With DFT-HSE06, we obtain for Si-site As (As_Si) in beta-trisilicon tetranitride (charge 0, spin 1/2, about Cs symmetry, nucleus: N with 2 Si at 1.75 Å and 1 As at 1.85 Å, 1.85 Å from the atom with the most spin) (remark: this charge is never the stable one) an isotropic ¹⁴N hfcc of 8.31 MHz, a nitrogen-14 anisotropic hyperfine parameter (A∥ − a)/2 of 1.55 MHz, a quadrupolar coupling constant CQ for nitrogen-14 of -3.35 MHz, a quadrupole asymmetry parameter of 0.58, an integrated spin magnetization in the atom's Voronoi volume of 0.027 electrons and a s-projected spin magnetization within the atom's PAW sphere of 0.003 electrons.

With DFT-r2SCAN, we obtain for an O atom (bonded to 2 In and 2 Zn; 3.95 Å from the defect) at interstitial H (charge -1; as a hydroxyl; nearest metals Ga at 2.4 Å, In at 2.5 Å, In at 2.8 Å, In at 3.2 Å and Zn at 3.3 Å) in amorphous InGaZnO4 (cooled at 3 K/ps) (remark: such values missed their lab check; a learned potential made the glass; it may ionize in a larger cell; metals trap two of the electrons, and in HSE06 such forms are almost never as stable as charge +1; includes a lasting rearrangement of the glass) a ¹⁷O quadrupole coupling constant (C_Q) of 1.23 MHz and a η (EFG) of 0.60.